amorphous In-Zn-O with In:Zn = 1:5, O atom (of a hydroxyl; neighbours Zn at 1.94 Å (which has 4 O), Zn at 2.03 Å (4 O), Zn at 2.26 Å (4 O); H at 0.983 Å; 0.98 Å from the defect) at interstitial H (charge +1; as a hydroxyl; nearest metals Zn at 2.2 Å, Zn at 2.4 Å, Zn at 2.4 Å, Zn at 2.7 Å and In at 2.7 Å) / HSE06 on r2SCAN geometries (remark: such values missed their lab check; a learned potential made the glass; includes a lasting rearrangement of the glass; the sign means little, as η is near 1) / ¹⁷O quadrupole coupling constant (C_Q): 4.67 MHz / electric-field-gradient (EFG) asymmetry η: 0.83